Compound & Space group & System & Functional & Result & observed \\
\hline
monoclinic Mo4Se3Te5 & Pm & -1% equibiaxial strain in (001) & PBE+D3(BJ) & calculated band gap Eg 0.0 eV & - \\
InGe2SbS5 & - & isolated sheet, biaxial strain ε∥ = +1.2% & r2SCAN meta-GGA & harmonic mean of the directional hole effective masses 0.777 m0; energy difference ΔE with respect to the unstrained lattice 2.500 meV per atom; average in-plane stress (tensile positive) 2.303 N/m & - \\
orthorhombic Zr2NbCN2 & Imm2 & - & LAK & enthalpy of formation -1.4 eV atom⁻¹ & - \\
MoC & P63/mmc & - & DFT (PBE) & ρ_calc 8.551 g/cm^3; mean NN distance 2.205 Å; lattice parameter along the a axis 2.913 Å; c-axis length 5.707 Å; average distance from the C site to its 6 nearest neighbors 2.205 Å & MoC (hexagonal): density 8.78 g/cm³ \\
ZnNi2O4 & Fd-3m & - & vdW-DF2 & DOS within ~0.4 eV of EF 0.496 states/eV per atom; spin polarization near the Fermi level 94.40 %; highest spin magnetic moment among all atomic sites 0.809 μB & - \\
orthorhombic CsCdF2I & Pmmm & - & PBE0@PBE & calculated direct gap Eg,dir 4.006 eV & - \\
ZrHfN2 & P4/mmm & on the lattice of ZrTiN2 & MACE-MPA-0 (machine-learned potential) & elastic stiffness c44 119.9 GPa; Poisson's ratio (Voigt–Reuss–Hill average) 0.320; vL (polycrystal) 7.431 km s⁻¹; polycrystalline shear wave velocity 3.823 km s⁻¹; Debye temperature ΘD from the average sound velocity 571.0 K & - \\
BaCu & P63/mmc & +3.6% biaxial strain in the (11-20) plane & r²SCAN+D3(BJ) & DOS within ~0.2 eV of EF 0.705 states/eV per atom & - \\
TaSiC2 & P3m1 & P3m1 order with 12% unlike pairs & DFT (PBE) & DOS within ~0.4 eV of EF 0.220 states/eV per atom & - \\
orthorhombic TiGeO4 & Pmn2_1 & - & DFT (PBEsol) & atomic volume 10 A^3/atom & - \\
Sr2TiRuO6 & P4/mmm & +1.5% biaxial strain in the (001) plane & DFT (PBE) & atomic volume 13 A^3/atom & - \\
tetragonal Cs2NaLaCl6 (cesium sodium lanthanum chloride) & P4/mmm & - & MACE-MPA-0 (machine-learned potential) & G_VRH 8.77 GPa; E_VRH 22.31 GPa; elastic stiffness c11 23.88 GPa; elastic stiffness c12 12.47 GPa; elastic stiffness c13 7.05 GPa; elastic stiffness c33 49.97 GPa & - \\
monoclinic Ni3PtSi4 & Pm & +1.2% [001] uniaxial strain & r2SCAN meta-GGA & maximum first-shell bond length around silicon 2.753 Å; average lateral strain -0.364 % & - \\
tetragonal Ru2Pb3 & P-4c2 & constrained to the Ru2Sn3 lattice & DFT (PBEsol) & mean NN distance 2.579 Å; mean first-shell distance ⟨R⟩ for the Pb site 2.644 Å & - \\
GaVS2Se2 & P2/m & - & r²SCAN+rVV10 & DOS within ~0.2 eV of EF 0.441 states/eV per atom; spin polarization near the Fermi level 34.45 %; highest spin magnetic moment among all atomic sites 0.910 μB & - \\
Ti2Mo3Ni & Cm & - & r2SCAN meta-GGA & DOS within ~0.2 eV of EF 1.095 states/eV per atom & - \\